First-principles data

- Cs₂GeBr₆ in Fm-3m: r2SCAN+SOC hole eff. mass (directional harmonic avg.) 1.537 m0
- ordered GaTe₀.₅Se₀.₅ in P6₃mc, 2D sheet, 1L nanosheet: DFT (LDA) hole eff. mass (directional harmonic avg.) 0.199 m0
- CaZrNbVO₈ in I-4m2: mBJ (remark: doubtful) hole eff. mass (directional harmonic avg.) 8.359 m0
- LaLuO3 in P63/mmc: DFT-PBEsol hole eff. mass (directional harmonic avg.) 2.578 m0, Voigt–Reuss–Hill shear modulus 60.18 GPa, modulus of elasticity (Hill average) 157.8 GPa, elastic stiffness constant C11 230.0 GPa, elastic stiffness constant C12 123.5 GPa
- Tl₂InN₃O₆ in C2: DFT-PBEsol hole eff. mass (directional harmonic avg.) 1.230 m0, Voigt–Reuss–Hill shear modulus 8.92 GPa, modulus of elasticity (Hill average) 23.82 GPa, highest zone-center phonon frequency of the computed cell 1299 cm⁻¹, ν (Hill average) 0.335, longitudinal sound speed in the polycrystalline material 2.476 km s⁻¹
- Sr₅Ta₃SbO₁₅ in P3m1: DFT-PBEsol hole eff. mass (directional harmonic avg.) 1.597 m0
- CsMgBi in P4/nmm: BLYP+D3(BJ) hole eff. mass (directional harmonic avg.) 0.429 m0
- ScTaCo₂Bi₂ in Pmn2₁: DFT-PBEsol (remark: doubtful) hole eff. mass (directional harmonic avg.) 0.697 m0
- CuCd₂AlS₄ in I-4: DFT-r2SCAN hole eff. mass (directional harmonic avg.) 0.629 m0, Voigt–Reuss–Hill shear modulus 25.18 GPa, modulus of elasticity (Hill average) 67.69 GPa, elastic stiffness constant C11 95.03 GPa, elastic stiffness constant C12 63.56 GPa, elastic stiffness constant C13 61.88 GPa
- Li₃AlGa₂O₆ in C2/m: AK13 (remark: doubtful) hole eff. mass (directional harmonic avg.) 2.078 m0
- Y₃Sc₂InN₆ in Pmm2: DFT-PBEsol hole eff. mass (directional harmonic avg.) 0.398 m0, Voigt–Reuss–Hill shear modulus 121.0 GPa, modulus of elasticity (Hill average) 297.2 GPa, highest zone-center phonon frequency of the computed cell 593.2 cm⁻¹, YScN₂–YInN₂ mixing energy (Pmmm endmembers as reference) 13.33 meV per atom, ν (Hill average) 0.228
- ordered Ag₂Si₀.₅Ge₀.₅S₃ in P2₁: DFT-PBEsol hole eff. mass (directional harmonic avg.) 1.854 m0
- Mg₂CdHf₃N₆ in P31m: N12-SX hole eff. mass (directional harmonic avg.) 0.541 m0
- NaLi₂WO₃F₃ in R3: DFT-r2SCAN hole eff. mass (directional harmonic avg.) 3.951 m0, Na₃WO₃F₃–Li₃WO₃F₃ mixing energy (R3 endmembers as reference) -1.671 meV per atom
- ordered Sc₀.₂In₀.₈N in Cm: optB88-vdW (remark: doubtful) hole eff. mass (directional harmonic avg.) 0.334 m0
- ordered W₀.₅Mo₀.₅SeTe in C2/m: vdW-DF hole eff. mass (directional harmonic avg.) 1.156 m0
- Cd2GeSiP4 in I-4: BEEF-vdW hole eff. mass (directional harmonic avg.) 0.233 m0
- CsMgTlTe₂ in C2/m: EV93 hole eff. mass (directional harmonic avg.) 1.979 m0
- Ag₆Cd₂HgSn₃S₆Se₆ in P1: DFT-r2SCAN (remark: doubtful: the gap is so narrow that the bands may be inverted) hole eff. mass (directional harmonic avg.) 0.192 m0
- ordered In₀.₅Al₀.₅P₀.₅Sb₀.₅ in Cc: TASK hole eff. mass (directional harmonic avg.) 0.230 m0
- AuI in C2/m, 2D sheet, 1L nanosheet: MS0 hole eff. mass (directional harmonic avg.) 0.438 m0
- Rb3KZn2Sn2 in Pm: DFT-PBEsol hole eff. mass (directional harmonic avg.) 1.035 m0
- PbO in Pnma, 2D sheet, 4 layers thick: r2SCAN+rVV10 hole eff. mass (directional harmonic avg.) 2.308 m0
- ThZrTiO₆ in Cm: DFT-PBEsol (remark: doubtful) hole eff. mass (directional harmonic avg.) 1.502 m0